DFT results

Co4PdAl5 (space group P4/mmm), (110) surface, 6.0 Å film | PBEsol | surface energy γ 2.3 J/m^2
Co1 Hf1 Si1 (space group I4/mmm, #139), (100) slab, t$_{film}$ = 7.4 Å | mBEEF (remark: doubtful: it includes the strain energy of another functional's geometry) | surface energy γ 2.5 J/m^2
Br4 Hg1 Pb2 (space group C2/m, #12), (110) slab, t$_{film}$ = 4.2 Å | HSE06 (remark: doubtful: it includes the strain energy of another functional's geometry) | surface energy γ 0.1 J/m^2
C3 Ta2 Zr1 (space group I4/mmm, #139), (001) slab, t$_{film}$ = 6.8 Å | r2SCAN | surface energy γ 1.8 J/m^2
Nb5 Ta8 (space group P$\bar{1}$, #2), (100) slab, t$_{film}$ = 5.2 Å | HSE06 (remark: doubtful: it includes the strain energy of another functional's geometry) | surface energy γ 2.7 J/m^2
BaZnO$_2$ (barium zincate) (space group Pna2$_1$, #33), (010) slab, t$_{film}$ = 11.0 Å | r2SCAN | surface energy γ 0.6 J/m^2
Fe1 Na1 P1 (space group P4/nmm, #129), (101) slab, t$_{film}$ = 6.5 Å | PBEsol | surface energy γ 1.3 J/m^2
Pt1 Te1 (space group P4$_2$/mmc, #131), (101) slab, t$_{film}$ = 6.8 Å | mBEEF (remark: doubtful: it includes the strain energy of another functional's geometry) | surface energy γ 0.5 J/m^2
orthorhombic nickel germanide, (100) slab, t$_{film}$ = 10.6 Å | PBEsol | surface energy γ 2.0 J/m^2
Al1 Mg3 Zn1 (space group C2/m, #12), (100) slab, t$_{film}$ = 10.4 Å | OFR2 (remark: doubtful: it includes the strain energy of another functional's geometry) | surface energy γ 0.7 J/m^2
ZnGaNO (space group Pmc21), (010) surface, 11.2 Å film | LAK (remark: doubtful: it includes the strain energy of another functional's geometry) | surface energy γ 1.5 J/m^2
Co1 Ga2 (space group I4/mmm, #139), (100) slab, t$_{film}$ = 5.9 Å | r2SCAN | surface energy γ 1.4 J/m^2
I5 K3 Na2 (space group Immm, #71), (010) slab, t$_{film}$ = 10.3 Å | r2SCAN | surface energy γ 0.1 J/m^2
SrPtCuAs2 (space group P4/nmm), (100) surface, 8.7 Å film | PET-MAD-S 1.6 (machine-learned potential) | surface energy γ 0.7 J/m^2
Al2 La4 Zn1 (space group R$\bar{3}$m, #166), (10$\bar{1}$1) slab, t$_{film}$ = 13.4 Å | r2SCAN+SOC | surface energy γ 0.9 J/m^2
Ag2 Ge1 S2 Te1 (space group Imm2, #44), (010) slab, t$_{film}$ = 11.9 Å | r2SCAN | surface energy γ 0.3 J/m^2